Computed values

## V3Al2 (space group I4/mmm)
r2SCAN results
density: 4.78 g/cm³
cohesive energy: 4.47 eV/atom
states at Fermi level: 0.79 per eV per atom

## CaSnP2Se6 (space group R3)
r2SCAN results
density: 4.05 g/cm³
energy above competing phases: 36 meV/atom
cohesive energy: 3.37 eV/atom